Simulation summary

A (0001) slab of C40 niobium digermanide (d_slab = 6.8 Å) was studied in HSE12 (remark: doubtful: it includes the strain energy of another functional's geometry), where its surface energy per unit area equals 2.17 J m-2. Within LDA, Ca3LaSn12 [No. 123] is found to have a DOS near EF (about ±0.4 eV) of 0.441 states/eV per atom. A Mn_Cr center in β-dichromium nitride [No. 162] (substituted fraction x = 1/18) was studied in r2SCAN (remark: doubtful: the cells may be in different spin or electronic states, so their differences needn't come from the stated change), where its lattice parameter along the a axis equals 4.866 Å, its unit-cell parameter c equals 4.554 Å, its ⟨dNN⟩ (dopant site, 3-fold coordination) equals 2.052 Å and its ΔV/V (per-atom volumes) equals 8.970 %. Cd substituting for Al in Pt3Al [Pm-3m] (1 in 8) was studied in SOGGA, where its ΔE_sub equals 2.29 eV.